Computed values

one nickel atom on an unsupported hexagonal BN monolayer with a 21.8° tilt boundary of five- and seven-membered rings, with B-B bonds
functional: r2SCAN+rVV10
remark: this method missed its lab check
binding energy at the most stable site, relative to the free atom (positive = bound): 1.49 eV
transition-state energy relative to the isolated atom, for passage through the sheet: -0.05 eV
most favourable site energy per Ni atom relative to bulk Ni: 3.36 eV
ΔETS for passing through the sheet (ref. bulk Ni): 4.80 eV
ΔE at the most stable site, relative to an adatom on the defect-free sheet: -0.83 eV
energy of the penetration transition state referenced to the adatom on the pristine sheet: 0.61 eV